We ran r2SCAN+rVV10 on a free-standing (112) film of 6 cation layers cut from anatase (I41/amd) TiO2 (with 1 × (O added as a peroxide) on each face per 29 Å² cell) (remark: not checked against measurements; these methods wrongly put other TiO2 phases below rutile) and found that its E − E(bulk P42/mnm rutile + free O<sub>2</sub>) at 0 K is 404.6 meV per cation and its ΔE<sub>bulk</sub> of the parent crystal vs. rutile (P42/mnm) is -4.3 meV per cation. When a surface Ru atom (bonded to 9 Ru, and to C of the adsorbate; level with the adsorbate-free surface's top heavy atom; one of 6 alike) beside reacted AlMe3 (split into CH3Al (on Ru) and 2 × CH3 (on Ru)) on bare Ru(0001) (coverage 0.99 per nm²) is calculated with PBEsol ΔSCF on r2SCAN+rVV10 geometries (remark: its lab check passed, but had no case like this; other products may be lower), the binding energy E<sub>b</sub> of the ruthenium 3d5/2 level with respect to the Fermi energy after calibration to one experimental line is 279.76 eV and the E<sub>B</sub>(Ru 3d5/2) − E<sub>B</sub>(substrate Ru 3d5/2) is -0.23 eV. We ran rev-vdW-DF2//r2SCAN+rVV10 on the reaction Si2H6(g) → Si2H5* + H* (dissociative adsorption) at the two atoms of one dimer (bare Si and bare Si) on otherwise H-covered Si(001)-2×1 (2.36 nm² cell) (remark: not checked against measurements) and found that its pre-reaction adsorption energy, negative when bound is -0.43 eV and its reaction energy with the separated reactants as the zero of energy, to the product is -2.32 eV. When Sc incorporated on the In sublattice in bixbyite In<sub>2</sub>O<sub>3</sub> (Ia-3) (In site with C2 symmetry, neutral charge state) is calculated with PBEsol (partly with r2SCAN force constants) + T-matrix and Boltzmann transport (remark: the same calculation in r2SCAN missed its lab check), the phonon thermal conductivity at 300 K and a defect density of 1 × 10¹⁷ cm⁻³ is 12.8 W/mK, the lattice thermal conductivity κ<sub>L</sub> (300 K, 1e18 defects/cm³) is 12.8 W/mK, the k<sub>L</sub> (300 K, defect conc. 1e19 cm⁻³) is 12.8 W/mK, the lattice heat conductivity for 1 × 10²⁰ defects per cubic centimetre at 300 K is 12.4 W/mK and the 300 K lattice thermal conductivity at a defect density of 1E21 cm-3 is 10.3 W/mK. When [Cu(C<sub>2</sub>H<sub>3</sub>N<sub>3</sub>)(OH)] in aqueous solution (linear, singlet, ligand bound by 1 ring N, protonated at ring N; ligand, in any protonation state: 1,2,4-triazole) is calculated with ωB97M-V/SMD//B3LYP-D4 with 12 explicit outer waters, the total intrinsic atomic orbital (IAO) charge on the outer waters is -0.17 e. We ran ωB97M-V//ωB97X-D3(BJ) on gaseous HfOI2 (name: diiodooxohafnium) (remark: not checked against measurements; probably a little low, as the bonds to iodine come out too short) and found that its EA (vertical) is 2.14 eV and its anion VDE is 2.35 eV. When the reaction [C6H4N3]* + HfCp(NMe2)3 → NMe2* + [C6H4N3]Hf(C5H5)(NMe2)2 (HfCp(NMe2)3 = (cyclopentadienyl)tris(dimethylamido)hafnium) at a full inhibitor layer of benzotriazole (bound by benzotriazole + NH2* → C6H4N3* + NH3; 3.4 per nm²), less one molecule per cell, on amorphous Si3N4 with 4.3 NH2 and 4.3 NH per nm² (1.16 nm² cell, gas at 10 Pa) is calculated with transition-state theory on optB88-vdW//r2SCAN+rVV10 (remark: not checked against measurements; its edge-sharing tetrahedra may be unusually reactive; one patch of a glass that a learned potential made; the slab has a lower form; with estimated vibrations), the lg(r<sub>net</sub> / s⁻¹) per site, competing pathways excluded, T = 150 °C is -21.1, the lg(r<sub>net</sub> / s⁻¹) per site, competing pathways excluded, T = 250 °C is -18.2 and the lg(r<sub>net</sub> / s⁻¹) per site, competing pathways excluded, T = 350 °C is -16.3. When the reaction Si-CH3 + NH3 → Si-NH2 + CH4 of one molecule with one Si-CH3 bond in organosilicate glass (SiCOH) with CH3/Si = 1/3 (Si<sub>30</sub>C<sub>10</sub>O<sub>55</sub>H<sub>30</sub> model) (for one representative 1.83 Å Si–C bond, attacked Si coordinated by 3 O and 1 C, leaving C by 3 H and 1 Si, at 109°, 111° and 112° to the breaking bond) is calculated with transition-state theory on r2SCAN+rVV10 (remark: not checked against measurements; the glass is a bond-switching model; no tunnelling or back reaction), the base-10 logarithm of the ZPE-inclusive rate prefactor in s⁻¹ at 900 °C is 11.4. When a surface O atom (bonded to H and Si, and to Al of the adsorbate; donating an H bond to O; level with the adsorbate-free surface's top heavy atom) beside intact adsorbed AlMe2(OiPr) on α-quartz SiO2(0001) with 9.7 geminal silanols per nm² (coverage 0.70 per nm²) is calculated with PBEsol ΔSCF on r2SCAN+rVV10 geometries (remark: its lab check passed, but had no case like this), the O 1s XPS binding energy referred to the vacuum level of the surface before adsorption and calibrated to a single measured peak is 538.90 eV and the E<sub>B</sub>(O 1s) − E<sub>B</sub>(substrate O 1s) is 0.92 eV. We ran DFT (r2SCAN) on one extra Na atom in carbon-doped silicon oxide (SiCOH) with a 1:3 methyl-to-Si ratio (charge: +1, configurational average over supercells) (remark: the glass is a bond-switching model) and found that its Bader charge of Na at the migration saddle point is 0.93 e, its N↑ − N↓ at the saddle point of migration is 0 μ_B, its closest-atom distance from Na in the transition-state configuration for migration is 2.38 Å and its glass strain energy at the top of the migration barrier is 0.40 eV. When a Zn atom (bonded to 4 O at 1.97 to 2.06 Å) in amorphous In-Ga-Zn oxide (In:Ga:Zn = 1:1:4) (defect-free, quenched sample 2) is calculated with DFT (r2SCAN) (remark: such values missed their lab check; a learned potential made the glass), the nuclear quadrupole coupling constant C_Q of ⁶⁷Zn is -18.0 MHz and the η<sub>Q</sub> is 0.83. We ran optB88-vdW//rev-vdW-DF2 on the reaction Co(iPr-amd)* → Co* + iPr-amd* on Si-terminated CoSi2(111) (iPr-amd: N,N'-diisopropylacetamidinate) (remark: this method puts whole depositions too far uphill) and found that its energy of reaction with all species adsorbed separately is 0.44 eV. We ran transition-state theory on ωB97M-V//r2SCAN+rVV10 on the reaction O-H* + MoO2Cl2 → O-MoO2Cl* + HCl at a full inhibitor layer of (dimethylamino)trimethylsilane (bound by SiMe3(NMe2) + H* → SiC3H9* + C2H7N; 2.7 per nm²) on amorphous Al<sub>2</sub>O<sub>3</sub> with 7.2×10¹⁴ OH/cm² (in-plane cell area 1.11 nm², pressure of the gas 10 Pa) (remark: not checked against measurements; one patch of a glass that a learned potential made; the slab has a lower form; with estimated vibrations) and found that its activation energy of the reaction from the adsorbed state, from the local Arrhenius slope at 400 °C is 0.77 eV, its log10 k<sub>fwd</sub> (k<sub>fwd</sub> in s⁻¹, adsorbed reactant) at 400 °C is 6.0, its log10 of the reverse rate constant in s⁻¹ at 400 °C is 11.5 and its lg of the reactive collision probability at the surface at 400 °C is -6.3. We ran DFT (r2SCAN) on a regular O atom near the interface of amorphous Al2O3 on amorphous In3GaZn2O8 (4.2 Å into the amorphous In3GaZn2O8 from interface 2, total charge +1, reaction: O-H → H on another O, sought towards the channel's middle) (remark: one path at one site in one model; the products have a lower arrangement; only H's modes are counted; not checked against measurements) and found that its zero-point vibrational energy (ZPVE) correction to the forward barrier height, with H is -0.133 eV, its zero-point vibrational energy (ZPVE) correction to the forward barrier height, deuterium case is -0.094 eV, its zero-point correction to the reverse barrier with hydrogen is -0.138 eV, its zero-point correction to the reverse barrier with deuterium is -0.097 eV, its change in reaction energy due to zero-point energy, for hydrogen is 0.005 eV and its zero-point energy correction to the reaction energy, with deuterium is 0.004 eV. We ran rev-vdW-DF2 on an ordered monolayer of the alcohol C4H10O (R-OH → RO* + H*, R = butyl, H* on a surface anion) on bare Cu2O(111) (4.84 molecules per nm², 3 per cell) (remark: a non-stoichiometric surface may be more stable; not every molecule is bonded to the surface; protons moved, so the layer isn't quite the equation's product; includes a rearrangement of the surface) and found that its number of gauche defects in the tails is 0 per cell, its average number of bonds to the surface is 0.67 per molecule and its average O–Cu bond length (molecule–surface) is 1.94 Å. When an In atom (neighbours O at 2.09, 2.12, 2.13, 2.21, 2.23 and 2.46 Å; nearest metal Zn at 2.88 Å; 5.36 Å from the defect) at an O vacancy holding one H (charge 0; as H on metal; the missing O was bonded to 2 In and 1 Ga; nearest metals Ga at 1.6 Å, In at 1.8 Å, In at 3.2 Å, Ga at 3.2 Å and Zn at 3.5 Å) in amorphous mixed oxide of indium, gallium and zinc in the atomic proportions 2:1:2 is calculated with LAK on r2SCAN geometries (remark: a learned potential made the glass; this form is never the stable one in HSE06), the local s spin magnetization inside the PAW sphere is 0.002 electrons, the p component of the local spin magnetization in the PAW sphere is 0.001 electrons and the atomic d spin population ρ<sub>d</sub> within the PAW radius is 0.001 electrons.